| formula | space group | functional | result |
|---|---|---|---|
| zirconium vanadium germanide (Zr₂VGe₂) | P4/mbm | r²SCAN | Zr 4d partial density of states at the Fermi level per eV per Zr atom 0.70; V 3d partial density of states at the Fermi level per eV per V atom 1.10; Ge 4s partial density of states at the Fermi level per eV per Ge atom 0.008; Ge 4p partial density of states at the Fermi level per eV per Ge atom 0.087 |
| Ba3Y2Cu2PtO10 | C2/m | r²SCAN | electron effective mass along a 15 m₀; me*[010] 21 m₀ |
| La-Ni-Pd compound La₃Ni₇Pd₂ | R3̄m | r²SCAN | zz component of the Pd electric-field-gradient tensor in its principal axis system -9.20 ×10²¹ V/m²; EFG asymmetry parameter η at the Pd site 0.00; magnitude of the Pd quadrupole coupling constant 147 MHz; position of the highest-frequency peak in the palladium NQR spectrum 44.1 MHz |
| Pd-Pt-Cu compound Pd₂Pt₂Cu₅ | P1̄ | r²SCAN | real permittivity ε′ at 633 nm -9.8; imaginary relative permittivity (2nk) at 633 nm 21 |
| Y-Pd-Ag compound Y₂PdAg₃ | Pmm2 | r²SCAN | elastic constant C44 0.6 GPa; elastic constant C55 16.8 GPa; elastic constant C66 20.7 GPa |
| lanthanum nickel gold germanide (LaNiAuGe₂) | P4/nmm | r²SCAN | Drude plasma energy ħΩ_p 4.67 eV; rms electron group velocity at EF 6.56 ×10⁵ m/s; resistivity–mean free path product (ρλ) 15.6 ×10⁻¹⁶ Ω m²; minimum plasma frequency 3.46 eV; maximum Drude plasma frequency 5.17 eV; resistivity–mean free path product along the best axis 12.8 ×10⁻¹⁶ Ω m² |
| scandium carbide (Sc₅C) | R3̄m | r²SCAN | elastic constant C11 151 GPa; elastic constant C12 39.8 GPa; elastic constant C13 24.8 GPa; elastic constant C33 131 GPa; elastic constant C44 22.8 GPa; elastic constant C14 -12.2 GPa |
| sodium bismuth plutonium sulfide (Na₂BiPuS₄) | P2/m | r²SCAN | electron effective mass along an axis tilted 11 degrees from [101] 15 m₀; me*[010] 28 m₀; electron effective mass along an axis tilted 11 degrees from [101̄] 46 m₀ |
| L12 Pd₃Fe | - | r²SCAN | zz component of the Fe electric-field-gradient tensor in its principal axis system 0.00 ×10²¹ V/m² |
| Ti2FeCo3 | P-3m1 | r²SCAN | Drude plasma energy ħΩ_p 3.59 eV; rms electron group velocity at EF 3.65 ×10⁵ m/s; resistivity–mean free path product (ρλ) 14.9 ×10⁻¹⁶ Ω m²; minimum plasma frequency 3.24 eV; maximum Drude plasma frequency 4.22 eV; resistivity–mean free path product along the best axis 11.7 ×10⁻¹⁶ Ω m² |
| Au₃Cs₆ICl₂ | C2/m | r2SCAN+rVV10 | energy above the convex hull 87 meV/atom; cohesive energy 2.84 eV per atom; ρ 4.77 g cm⁻³; spin-orbit-corrected formation energy per atom -1.120 eV per atom |
| gallium tin chloride (Ga₂SnCl₈) | C2/m | r2SCAN with spin–orbit coupling | energy separation of the spin-split valence bands 0.00 meV; coefficient α of the SOC-induced valence-band spin splitting 0.00 eV Å; SOC-induced conduction-band spin splitting 0.00 meV; CB spin-splitting coefficient α 0.00 eV Å |
| calcium selenate (CaSeO₄) | P6₄22 | r²SCAN | zz component of the Ca electric-field-gradient tensor in its principal axis system -3.17 ×10²¹ V/m²; EFG asymmetry parameter η at the Ca site 0.54; magnitude of the Ca quadrupole coupling constant 3.13 MHz; position of the highest-frequency peak in the calcium NQR spectrum 0.650 MHz; zz component of the Se electric-field-gradient tensor in its principal axis system -0.34 ×10²¹ V/m²; EFG asymmetry parameter η at the Se site 0.22 |
| Sr-Mg-Pd-Al compound SrMgPd₂Al | I4̄m2 | r²SCAN | L* 87; CIELAB a* -1; CIELAB yellow-blue coordinate b* 16; C* value in CIELAB color space 16 |
| K3AuH4 | Pmmn | r²SCAN | energy spacing of the two uppermost valence bands 0.00 eV |
| KMnPuBr6 | P-31c | r2SCAN+U | maximum spin moment within an atomic sphere 4.81 μB |